First-principles data

InYZn (P-62m)
functional: DFT-HSE06
computed electronic band gap: 0.0 eV

RhLi₇ (Fm-3m, cubic), +1.12% shear strain between [001] and [110]
functional: PBEsol+DMFT
computed electronic band gap: 0.0 eV

CoV (Pm-3m), +1% uniaxial strain along [110]
functional: DFT-HSE06
computed electronic band gap: 0.0 eV

C₂H₆Zn (P2₁/c, monoclinic)
functional: r²SCAN+rVV10
computed electronic band gap: 4.6 eV

GeIBr₂ (C2/m, monoclinic), at 1 GPa
functional: DFT (LDA)
computed electronic band gap: 2.0 eV

TmMn2Sn2 (I4/mmm), on the lattice of TmMn2Ge2
functional: PBEsol+DMFT
remark: 4f levels left out
computed electronic band gap: 0.0 eV

Pt₁₀AlGaAs₂ (I4/mmm, tetragonal)
functional: HSEsol
computed electronic band gap: 0.0 eV

MgZnGeSiAs₄ (I-4, tetragonal), +2.4% uniaxial strain along [110]
functional: DFT (LDA)
computed electronic band gap: 0.6 eV

Pd3SeS5 (R3), -2% biaxial strain in the (0001) plane
functional: r²SCAN+D3(BJ)
computed electronic band gap: 0.0 eV

Mn₃Se₄ (Fd-3m, cubic)
functional: DFT-PBEsol
remark: not the ground state
computed electronic band gap: 0.0 eV

FeCu12In3 (P4/mmm), on the lattice of FePt12In3
functional: DFT-HSE06
computed electronic band gap: 0.0 eV

Pt₂Ge₃ (P6₃/mmc, hexagonal), on the lattice of Pt2Si3
functional: DFT (LDA)
computed electronic band gap: 0.0 eV

MgMnSe₂ (P-4m2, tetragonal)
functional: DFT-HSE06
computed electronic band gap: 2.5 eV

Pb5Sn2Se7 (Immm), Immm order with 29% unlike pairs
functional: DFT-HSE06
computed electronic band gap: 0.4 eV

H-type lanthanum pyrosilicate (P-1, triclinic)
functional: DD-RSH-CAM
computed electronic band gap: 8.6 eV

Zr₂Ti₂Ru₃N₇ (R3m, rhombohedral), -1.5% biaxial strain in the (0001) plane
functional: DFT-r2SCAN
computed electronic band gap: 0.0 eV